Simulation summary

PBEsol run on monoclinic TaBiCa₂O₆ in P2₁/c finished: E_form = -2.5 eV/atom
PBE run on rhombohedral In₂NSb in R3m finished: density of states within about 0.2 eV of the Fermi energy = 0.311 states/eV per atom
r²SCAN run on rhombohedral VNbTaC₂ in R3m, [0001] axis strained uniaxially by +2.25% finished: calculated band gap E_g = 0.0 eV
PBE run on Li2Mg2NP in R3m (remark: doubtful: it includes the strain energy of another functional's geometry) finished: E_form = -0.6 eV/atom